Calculated properties

When beryllium antimonide (BeSb2) (P-3m1) is calculated with r2SCAN+rVV10, the density is 5.43 g/cm³, the energy above competing phases is 108 meV/atom, the cohesive energy is 3.05 eV/atom and the states at Fermi level is 0.16 per eV per atom.

When PbInSeBr (R3m) is calculated with r2SCAN+rVV10, the density is 6.31 g/cm³, the energy above competing phases is 68 meV/atom and the cohesive energy is 3.14 eV/atom.

When titanium oxide (TiO2) (Pmmn) is calculated with r2SCAN+rVV10, the density is 4.03 g/cm³, the energy above competing phases is 69 meV/atom and the cohesive energy is 6.85 eV/atom. Experiment gives TiO2 (phase not stated) a cohesive energy of 1913 kJ/mol (atomisation enthalpy at 298 K). Experiment gives TiO2 (rutile, P42/mnm) a density of 4.24 g/cm³ (specific gravity of mineral).

When molybdenum rhenium aluminum silicide (Mo2ReAlSi5) (Fmm2) is calculated with DFT-r2SCAN, the density is 7.52 g/cm³, the energy above competing phases is 17 meV/atom, the cohesive energy is 5.55 eV/atom and the states at Fermi level is 0.07 per eV per atom.

We ran r2SCAN+rVV10 on sodium tungsten molybdenum oxide (Na4WMo3O14) (P21) and found that its density is 4.93 g/cm³, its energy above competing phases is 20 meV/atom and its cohesive energy is 5.45 eV/atom.

We ran r2SCAN+rVV10 on BaSbH (P4/nmm) and found that its density is 4.97 g/cm³, its cohesive energy is 3.14 eV/atom and its states at Fermi level is 0.168 per eV per atom.

We ran r2SCAN+rVV10 on KHS (R3m) and found that its density is 1.78 g/cm³, its energy above competing phases is -170 meV/atom and its cohesive energy is 3.03 eV/atom. In the lab, KHS (trigonal, R-3m) shows a density of 1.7 g/cm³.

When rhodium telluride (Rh2Te3) (R-3) is calculated with DFT-r2SCAN, the density is 8.37 g/cm³, the energy above competing phases is 11 meV/atom, the cohesive energy is 3.97 eV/atom and the states at Fermi level is 0.43 per eV per atom.

When potassium barium tin telluride (K2BaSnTe4) (I-42m) is calculated with r2SCAN+rVV10, the density is 4.77 g/cm³, the energy above competing phases is 2 meV/atom and the cohesive energy is 3.35 eV/atom. In the lab, K2BaSnTe4 (cubic) shows a density of 4.745 g/cm³ (single crystal, calculated from X-ray cell).

When palladium indium silicide (Pd5InSi) (P4/mmm) is calculated with DFT-r2SCAN, the density is 10.23 g/cm³, the cohesive energy is 4.55 eV/atom and the states at Fermi level is 0.269 per eV per atom.

When tantalum lead selenide (TaPb7Se2) (P3m1) is calculated with r2SCAN+rVV10, the density is 10.65 g/cm³, the energy above competing phases is 15 meV/atom, the cohesive energy is 3.84 eV/atom and the states at Fermi level is 0.45 per eV per atom.

When Pd4Zn2GaAl (R-3m) is calculated with r2SCAN+rVV10, the density is 9.69 g/cm³, the energy above competing phases is 22 meV/atom, the cohesive energy is 4.15 eV/atom and the states at Fermi level is 0.34 per eV per atom.

We ran r2SCAN+rVV10 on strontium plutonium chloride (SrPuCl4) (C2/c) and found that its density is 4.92 g/cm³, its energy above competing phases is -6 meV/atom and its cohesive energy is 4.46 eV/atom.

We ran DFT-r2SCAN on NaNbSi2O7·3H2O (Cc) and found that its density is 2.88 g/cm³, its energy above competing phases is 30 meV/atom and its cohesive energy is 5.00 eV/atom.

When PbGeF4 (P4/nmm) is calculated with r2SCAN+rVV10, the density is 6.84 g/cm³, the energy above competing phases is 69 meV/atom and the cohesive energy is 4.19 eV/atom.

We ran DFT-r2SCAN on thorium arsenide (ThAs2) (P4/nmm) and found that its density is 8.73 g/cm³, its energy above competing phases is 15 meV/atom, its cohesive energy is 5.10 eV/atom and its states at Fermi level is 0.30 per eV per atom.

We ran DFT-PBEsol on BaPdH3 (P4/mbm) and found that its density is 6.58 g/cm³ and its states at Fermi level is 0.18 per eV per atom.

When Sb(OH)2Br (Fmm2) is calculated with optB86b-vdW, the density is 3.33 g/cm³ and the energy above competing phases is 174 meV/atom.

We ran DFT-r2SCAN on lithium beryllium oxide (Li2BeO2) (Pbcn) and found that its density is 2.39 g/cm³, its energy above competing phases is 28 meV/atom and its cohesive energy is 4.89 eV/atom.

We ran r2SCAN+rVV10 on calcium tin telluride (CaSnTe2) (P4/nmm) and found that its density is 5.36 g/cm³, its energy above competing phases is 19 meV/atom and its cohesive energy is 3.76 eV/atom.

When YSbTe (P4/nmm) is calculated with DFT-r2SCAN, the density is 6.61 g/cm³, the energy above competing phases is -36 meV/atom, the cohesive energy is 4.27 eV/atom and the states at Fermi level is 0.16 per eV per atom.

When cesium tantalum sulfide (CsTaS3) (P63mc) is calculated with r2SCAN+rVV10, the density is 4.96 g/cm³, the energy above competing phases is 13 meV/atom and the cohesive energy is 5.03 eV/atom.

We ran DFT-r2SCAN on Na3InO2F2 (R-3m) and found that its density is 4.31 g/cm³, its energy above competing phases is 0 meV/atom and its cohesive energy is 4.05 eV/atom.

We ran DFT-r2SCAN on W3O6(BO3)2 (Cm) and found that its density is 5.42 g/cm³, its energy above competing phases is 40 meV/atom and its cohesive energy is 6.48 eV/atom.

We ran BEEF-vdW on Li15Cu8Ge6 (R-3m) and found that its density is 4.40 g/cm³ and its states at Fermi level is 0.30 per eV per atom.

When RhCuBe2 intermetallic (Fm-3m) is calculated with DFT-r2SCAN, the density is 7.64 g/cm³, the cohesive energy is 4.67 eV/atom and the states at Fermi level is 0.304 per eV per atom.

When potassium barium phosphide (KBaP) (Pnma) is calculated with r2SCAN+rVV10, the density is 3.53 g/cm³ and the cohesive energy is 3.10 eV/atom.

We ran DFT-r2SCAN on lithium magnesium germanide (LiMg3Ge) (P4/nmm) and found that its density is 2.33 g/cm³, its energy above competing phases is 91 meV/atom, its cohesive energy is 2.29 eV/atom and its states at Fermi level is 0.21 per eV per atom.

When beryllium fluoride (BeF2) (P1) is calculated with r2SCAN+rVV10, the density is 1.70 g/cm³, the energy above competing phases is 29 meV/atom and the cohesive energy is 5.38 eV/atom. When BeF2 (amorphous) is measured, the density is 1.986 g/cm³ (298 K). When BeF2 (phase not stated) is measured, the cohesive energy is 1502 kJ/mol (atomization energy of the solid, per formula unit).

When potassium yttrium nickel telluride (KYNi2Te4) (P4mm) is calculated with r2SCAN+rVV10, the density is 6.26 g/cm³, the energy above competing phases is 234 meV/atom, the cohesive energy is 3.84 eV/atom and the states at Fermi level is 0.52 per eV per atom.

When LiAsTe2 (P3m1) is calculated with DFT-r2SCAN, the density is 4.96 g/cm³ and the cohesive energy is 2.61 eV/atom.

When lithium scandium arsenide (LiScAs) (Pnma) is calculated with DFT-r2SCAN, the density is 4.07 g/cm³, the energy above competing phases is 21 meV/atom, the cohesive energy is 3.91 eV/atom and the states at Fermi level is 0.35 per eV per atom.